Computed values

Formula & Space group & System & Theory & Remark & Result \\
\hline
Rb2AgAsS4 & P-1 & - & r²SCAN with spin–orbit coupling & - & S_undoped(900 K) -775 uV/K \\
Zr2Rh3Ir3 & Pmmm & - & DFT (r2SCAN) & - & electric field gradient Vzz at Zr 1.28 ×10²¹ V/m² \\
NbP (001) on a Cs2PtC2 (11-20) substrate & - & - & r²SCAN+rVV10 & - & minimum atom–atom distance between film and substrate 2.49 Å \\
Sr3B6O11F2 & P21 & mobile electrons & r²SCAN with spin–orbit coupling & - & absolute Seebeck coefficient S(T = 900 K) at doping level N = 1e+21 cm⁻³ -53 uV/K \\
Sb (0001) on top of PbF2 (111) (fluorite type) & - & - & r²SCAN+rVV10 & this method failed a lab check: a work of adhesion's change between two substrates & equilibrium contact angle 81 deg \\
CdI2-type VI2 & P-3m1 & - & r²SCAN with spin–orbit coupling & - & μ_orb of V (spins ∥ [0.50 1 −0.71]) 0.019 μB; μ_orb of I (spins ∥ [0.50 1 −0.71]) 0.007 μB; m_orb(I) for M ∥ a 0.006 μB \\
MgO & P63/mmc & electrons & r²SCAN with spin–orbit coupling & - & absolute Seebeck coefficient S(T = 600 K) at doping level N = 1e+18 cm⁻³ -478 uV/K; absolute Seebeck coefficient S(T = 600 K) at doping level N = 1e+19 cm⁻³ -283 uV/K; absolute Seebeck coefficient S(T = 600 K) at doping level N = 1e+20 cm⁻³ -112 uV/K \\
TmPt2Si & Pnma & - & DFT (r2SCAN) & - & electric field gradient Vzz at Pt -16.5 ×10²¹ V/m²; EFG asymmetry parameter η at the Pt site 0.40; EFG asymmetry parameter η at the Si site 0.20 \\
MnHfF6 & C2/m & - & r²SCAN with spin–orbit coupling & - & MAE/V 0.015 MJ/m³; magnetocrystalline energy 0.0099 meV per magnetic atom \\
BaBi(PO4)2 & P-3 & - & DFT (r2SCAN) & - & net spin moment 0.0 Bohr magnetons per atom \\
RbOsIrP2 & I-4m2 & - & DFT (r2SCAN) & - & electric field gradient Vzz at Os 18.3 ×10²¹ V/m²; EFG asymmetry parameter η at the Os site 0.00 \\
HfMnRh6 & P4/mmm & - & r²SCAN with spin–orbit coupling & - & Mn orbital moment for magnetization along the c axis 0.024 μB; m_orb(Mn) for M ∥ a 0.023 μB \\